DFT results

[DFT (r2SCAN)] La4Ni2InB6 (R-3m): field gradient Vzz (Ni) = -3.64 ×10²¹ V/m², field gradient's asymmetry (Ni) = 0.00, quadrupole coupling size (Ni) = 14.2 MHz, highest NQR line (Ni) = 7.12 MHz, field gradient Vzz (In) = 8.19 ×10²¹ V/m², field gradient's asymmetry (In) = 0.00
[DFT (r2SCAN)] Y2Co2Sn2C (C2/m): shear modulus = 40.1 GPa, Young's modulus = 107 GPa, Poisson ratio = 0.33, density = 6.95 g/cm³, hydrostatic bulk modulus = 103 GPa, universal anisotropy index = 0.48